First-principles data

gas-phase dissociative ionization e⁻ + MgCp(vinyl) → Mg(vinyl)⁺ + Cp + 2 e⁻ by r2SCAN-D4//ωB97X-D3(BJ) (remark: not checked against measurements) -> thermochemical threshold E_th(0 K) 10.27 eV
gaseous CCl2, name: dichloromethylene by binary-encounter-Bethe (BEB) theory on G0W0 levels//ωB97X-D3(BJ) (remark: not checked against measurements) -> total cross section for ionization by electron impact at 100 eV 8.22 Å², total cross section for ionization by electron impact at 200 eV 6.38 Å², total cross section for ionization by electron impact at 500 eV 3.67 Å², total cross section for ionization by electron impact at 1000 eV 2.21 Å²